First-principles data

Within r2SCAN, moly disilicide [I4/mmm] (C11b phase, sheared on the (110) plane in the [1-11] direction at a fixed hydrostatic pressure of −2 GPa, remaining stresses relaxed, stress and strain measured from the hydrostatically loaded crystal) (remark: not checked against measurements) is found to have an ideal shear strength (first peak of the true stress) of 30.5 GPa and an engineering shear strain at the peak stress of 24.5 %.